formula, system, functional, remark, result
melt-quenched amorphous InGaZnO4 (quench rate 270 K/ps), "In atom (bonded to 6 O; 2.79 Å from the defect) at interstitial H (charge +1; as a hydroxyl; nearest metals Ga at 2.5 Å, Ga at 2.6 Å, Ga at 2.7 Å, In at 2.8 Å and Zn at 2.8 Å)", HSE06 on r2SCAN geometries, "such values missed their lab check, which had only other elements; a learned potential made the glass", C_Q(¹¹⁵In) 143 MHz
α-cristobalite SiO2(101) with 4.9 single silanols per nm², "reacted Zr(NEt2)4 (turned into C16H42N4Zr (with H2 from the slab, on O)), coverage 0.61 per nm²", r2SCAN on r2SCAN+rVV10 geometries, other products may be lower, vacuum-level shift upon adsorption (vs. the adsorbate-free surface) -1.44 eV